First-principles data

[HSE06] InMgPdRu [F-43m]: enthalpy of formation = -0.5 eV/atom
[HSE06] CsS2Sc [P63/mmc], uniaxial strain ∥ [1-100]: -1.5%: cell parameter a = 3.839 Å, lattice constant c = 15.88 Å, mass per unit volume = 3.927 g/cm³, average nearest-neighbour interatomic distance = 2.808 Å, shortest S–X distance (X in the first shell) = 2.607 Å, longest S–neighbour distance in the first coordination sphere = 2.629 Å
[r²SCAN] CsRb2InBr3Cl [Pm], -1.6% biaxial strain in the (001) plane: longest Cl–neighbour distance in the first coordination sphere = 3.538 Å, (001) out-of-plane strain = 2.056 %
[HISS] AgLiO [Cmmm]: elastic-constant Debye temperature T_D = 381.8 K